3C-SiC in F-43m, Pt on C's site, neutral, 1e20 defects/cm³ by HSE06 (partly with r2SCAN force constants) + T-matrix and Boltzmann transport (remark: the same calculation in r2SCAN missed its lab check; from a small supercell, whose images affect the defect strongly) => κ_L reduction at 300 K 72 %, additional thermal resistivity at 300 K 4.9 m K/kW